Simulation summary

When the aqueous cleavage of the Si-Sb bond of SiH2(OH)-SbH2 (a cluster model of antimony-doped silicon) by water (helped by H3PO4) (3 further explicit waters, etchant at 1 mol/L, direct path with no adduct) is calculated with B3LYP-D4/C-PCM (remark: this method missed its lab check), the Gibbs energy change at 25 °C on going from the structure at the foot of the ωB97M-V barrier to the one at its top is 83.4 kJ/mol.

We ran r²SCAN on an O atom (bonded to 4 In; 3.12 Å from the defect) at interstitial H (charge +1; as a hydroxyl; nearest metals In at 2.4 Å, In at 2.7 Å, In at 2.7 Å, In at 2.8 Å and In at 2.8 Å) in In$_{2}$O$_{3}$ (amorphous) (remark: not checked against measurements; a learned potential made the glass; without the cell's charged background, about 0.2 eV higher per unit of positive charge; with the core hole its sign may differ) and found that its initial-state O 1s core-level binding energy shift relative to the O average in the defect-free film is 0.30 eV and its O 1s binding energy shift without final-state effects, relative to the same atom in the absence of the defect is 0.03 eV.

We ran r²SCAN on F on As's site in zinc-blende GaAs (F-43m) (net spin 0 μB at charge +2 and 1 μB at charge +1) (remark: one charge is never the lowest (negative U); such barriers missed their lab check, and real ones can be far lower) and found that its ΔE$_{b}$ for electron capture, q = +2 (classical, from potential energy curves along the configuration coordinate) is 0.06 eV, its activation barrier for capture of an electron at charge +2, Marcus model is 0.00 eV, its classical hole-capture energy barrier from the crossing of the configuration-coordinate curves, initial charge +1 is 0.00 eV and its Marcus barrier for valence-band hole capture by the +1 charge state is 0.00 eV.

We ran HSE06-D3(BJ) on r2SCAN+rVV10 geometries on an isolated B atom on free-standing 1L h-BN with a hexagonal six-atom pore whose 6 rim atoms are each bonded to one H (remark: r2SCAN+rVV10 missed the one such barrier measured; bonds of the sheet break open; a trap on the path costs more to leave; changing places with one of the sheet's atoms may be far easier; partly strain, at r2SCAN+rVV10's lattice constant) and found that its permeation barrier across the sheet relative to the landing site is 1.10 eV.

When Fe on Ga's site next to interstitial N in wurtzite GaN (P63mc) (charge -1, spin 3/2, about Cs symmetry, nucleus: Ga with 4 N at 1.92 to 1.96 Å, 3.06 Å from the atom with the most spin, mean of 2 alike) is calculated with HSE06 (remark: the isotropic part lacks core polarization), the gallium-69 hyperfine parameter along the principal axis of weakest coupling is 6.47 MHz, the intermediate-magnitude principal value of the ⁶⁹Ga hyperfine tensor is 7.34 MHz and the principal value of A(⁶⁹Ga) with the greatest magnitude is 9.51 MHz.

We ran HSE06 on an Ag interstitial in AlGaSb$_{2}$ (P-4m2) (atomically ordered alloy) (remark: a lower state may be missing; this method missed its lab check) and found that its highest stable charge state is 1 e.

When F substituting for O in C-type O$_{3}$Sc$_{2}$ (total spin moment of 1 μB in the 0 charge state and 0 μB in the -1 charge state) is calculated with r²SCAN (remark: one charge would lose its carrier to a band; this method missed its lab check), the acceptor ionization energy (0/-1) is 4.56 eV and the (0/-1) CTL below the CBM is -0.12 eV.

We ran HSE06 on r2SCAN geometries on a Zn atom (bonded to 4 O; 3.11 Å from the defect) at interstitial H (charge +1; as a hydroxyl; nearest metals Zn at 2.4 Å, Zn at 2.4 Å, Zn at 2.6 Å, In at 2.6 Å and In at 2.9 Å) in amorphous In-Zn oxide (In:Zn = 1:3) (remark: such values missed their lab check; a learned potential made the glass) and found that its ⁶⁷Zn NQCC (C_Q) is 13.2 MHz.

When intact adsorbed EtCOOH on Ir(111)-(2×2) with 0.25 ML of O in fcc sites (surface coverage 0.98 nm⁻²) is calculated with r2SCAN on r2SCAN+rVV10 geometries (remark: at best metastable, as a reacted form is lower), the work function with the adsorbate present is 4.73 eV.

When the complex formed by Si substituting for B and O substituting for N in h-BN (P6$_{3}$/mmc) (at the measured lattice, charge +1, spin 1/2, about Cs symmetry, nucleus: O with 2 B at 1.47 Å and 1 Si at 1.75 Å, part of the defect, 1.75 Å from the atom with the most spin) is calculated with r2SCAN on HSE06 geometries, the ¹⁷O C$_{Q}$ is 4.73 MHz and the spin-up minus spin-down electron count in the atom's Voronoi cell is 0.072 electrons.

When the gas-phase reaction SiHF$_{2}$N(CH$_{3}$)$_{2}$ + HF → SiF$_{3}$N(CH$_{3}$)$_{2}$ + H$_{2}$ is calculated with transition-state theory with Eckart tunneling on CCSD(T)//ωB97X-D3(BJ) (remark: the same calculation in ωB97M-V missed its lab check on rates), the log10 of the bimolecular rate constant in cm³/(molecule·s) at 100 °C (high-pressure limit) is -30.0, the log10 of the bimolecular rate constant in cm³/(molecule·s) at 200 °C (high-pressure limit) is -26.6, the log10 of the bimolecular rate constant in cm³/(molecule·s) at 300 °C (high-pressure limit) is -24.3 and the log10 of the bimolecular rate constant in cm³/(molecule·s) at 400 °C (high-pressure limit) is -22.7.

When the reactant complex of the gas-phase abstraction Si(CH3)3(N(CH3)2) + O → Si(CH3)3(N(CH2)(CH3)) + OH (triplet spin state) is calculated with ωB97X-D3(BJ), the distance between the C and H atoms whose bond is broken in the reaction is 1.10 Å, the Mayer bond order (MBO) of the C–H bond cleaved during the reaction is 0.95, the d(O–H) for the bond formed by the reaction is 2.78 Å and the Mayer bond order (MBO) of the O–H bond created during the reaction is 0.00.